Q: What does r2SCAN give for interstitial O₂ in a-InGaZnO with In:Ga:Zn = 1:1:2 (at a site beside a void where it rests at charge 0 as a triplet O2 molecule, with O bonded to no metal, and O bonded to no metal) (remark: a learned potential made the glass; not checked against measurements, and a related check on crystals missed; one site in one model)?
A: The transition level below conduction band (0/-2) is 0.16 eV, the transition level below conduction band (0/-1) is 0.12 eV and the transition level below conduction band (-1/-2) is 0.20 eV.

Q: What does HSE06 give for H_i defect in amorphous In-Ga-Zn oxide, cation ratio In:Ga:Zn = 2:3:1 (174-atom sample no. 2) (remark: a learned potential made the glass; not checked against measurements; the RPA puts such levels lower in energy)?
A: The transition level below conduction band (+1/-1, between each charge's most stable site, counting only the hydride at -1) is -0.87 eV and the transition level below conduction band (+1/-1, between each charge's most stable site) is -0.64 eV.

Task: estimate the rev-vdW-DF2 result for B-site C substitutional in a freestanding hexagonal BN sheet (remark: the conduction band edge is a weakly bound state; such values missed their lab check).
Answer: transition level below conduction band (+1/0) 2.12 eV

Task: estimate the HISS result for the fluorine-on-oxygen substitutional defect in amorphous indium-gallium-zinc oxide (In:Ga:Zn molar ratio of 1:3:2) (at an O site originally bonded to Ga at 1.82 Å, Zn at 1.99 Å, Zn at 2.00 Å, Zn at 2.02 Å) (remark: a learned potential made the glass; not checked against measurements; one site in one model).
Answer: transition level below conduction band (+1/-1) -0.17 eV

Task: estimate the HSE06 result for O_i defect in amorphous In-Ga-Zn oxide, cation ratio In:Ga:Zn = 5:1:3 (at a site where it rests at charge 0 as a peroxide ion, with O bonded to Zn at 2.03 Å, In at 2.18 Å, In at 2.65 Å, and O bonded to In at 2.10 Å, In at 2.16 Å) (remark: a learned potential made the glass; not checked against measurements, and a related check on crystals missed; a single hole may be bound too weakly; one site in one model).
Answer: transition level below conduction band (0/-1) 0.43 eV, transition level below conduction band (-1/-2) 0.87 eV, transition level above valence band (0/-1) 1.83 eV and transition level above valence band (-1/-2) 1.39 eV

Q: What does r2SCAN give for interstitial O in amorphous In-Ga-Zn oxide (In:Ga:Zn = 1:3:6) (at a site where it rests at charge 0 as a peroxide ion, with O bonded to Zn at 1.96 Å, Zn at 1.98 Å, and O bonded to Zn at 2.01 Å, Zn at 2.07 Å) (remark: a learned potential made the glass; not checked against measurements, and a related check on crystals missed; the RPA puts such levels lower in energy; one site in one model; includes a lasting rearrangement of the glass)?
A: The transition level below conduction band (0/-2) is 0.92 eV.

Task: estimate the HSE06 (relaxed in HSE06) result for O vacancy in amorphous In–Ga–Zn–O with a cation ratio In:Ga:Zn of 4:1:1 (174-atom sample no. 5) (remark: a learned potential made the glass; not checked against measurements; the RPA puts such levels lower in energy; corrected for the glass's own relaxation).
Answer: transition level below conduction band (+2/0, between each charge's most stable site) -0.47 eV

Task: estimate the HSE06 (relaxed in HSE06) result for fluorine incorporated in place of oxygen in an amorphous InGaZnO₄ network quenched at 270 kelvin per picosecond (at an O site originally bonded to Ga at 1.88 Å, Ga at 1.91 Å, Zn at 2.09 Å, In at 2.28 Å) (remark: a learned potential made the glass; not checked against measurements; one site in one model; may include the glass's own relaxation; the ion has left its site, so it's more like an interstitial near a neutral vacancy; includes a lasting rearrangement of the glass).
Answer: transition level below conduction band (+1/-1) -0.60 eV

Q: What does r2SCAN give for interstitial O in non-crystalline In-Zn oxide of metal ratio In:Zn = 2:1 (at a site where it rests at charge 0 as a peroxide ion, with O bonded to In at 2.21 Å, In at 2.27 Å, In at 2.27 Å, and O bonded to In at 2.09 Å, In at 2.36 Å, In at 2.64 Å) (remark: a learned potential made the glass; not checked against measurements, and a related check on crystals missed; the RPA puts such levels lower in energy; one site in one model)?
A: The transition level below conduction band (0/-2) is 0.66 eV.

Q: What does HSE06 give for interstitial O in non-crystalline In-Zn oxide of metal ratio In:Zn = 1:2 (at a site where it rests at charge 0 as a peroxide ion, with O bonded to Zn at 1.97 Å, Zn at 2.08 Å, and O bonded to In at 2.13 Å, In at 2.23 Å, Zn at 2.42 Å) (remark: a learned potential made the glass; not checked against measurements, and a related check on crystals missed; the RPA puts such levels lower in energy; one site in one model)?
A: The transition level below conduction band (0/-2) is 0.39 eV.

Task: estimate the HSE06 (relaxed in HSE06) result for the chlorine-on-oxygen substitutional defect in amorphous indium-gallium-zinc oxide (In:Ga:Zn molar ratio of 5:1:6) (at an O site originally bonded to Ga at 1.87 Å, Zn at 2.02 Å, Zn at 2.10 Å, Zn at 2.14 Å) (remark: a learned potential made the glass; not checked against measurements; one site in one model; may include the glass's own relaxation).
Answer: transition level below conduction band (+1/-1) -0.82 eV

Q: What does HISS give for an O vacancy in amorphous In-Zn oxide (In:Zn = 5:1) (mean over sites) (remark: a learned potential made the glass; not checked against measurements; leaves out sites that trap nothing, so probably too deep for the whole film; some of its traps are shallow in r2SCAN, and may ionise in a larger cell)?
A: The transition level below conduction band (+2/0) is -0.29 eV, the transition level below conduction band (+2/0, after any downhill hop at each charge) is -0.62 eV and the transition level below conduction band (+2/0, with both charges kept at one site) is -0.05 eV.